DFT results

r²SCAN predicts that Ca migration by the vacancy mechanism in Nb in Im-3m (on Nb's site, paired with a vacancy of Nb) has a QTAIM charge of Ca in the ground-state configuration of 1.13 e, a local magnetic moment on Ca in the most stable configuration of 0 Bohr magnetons, a relaxation volume Ω_rel of the lowest-energy state of 1.1 Å3 and a shortest Ca-Nb distance in the lowest-energy state of 2.94 angstrom. r²SCAN gives calcium at the aluminum position in NiAl in #221 a Ca Bader charge of 1.14 e, a μ(Ca) of 0 Bohr magnetons, a relaxation volume of 12.2 Å3, a d_min(Ca-Ni) of 2.62 angstrom and a d_min(Ca-Al) of 2.92 angstrom.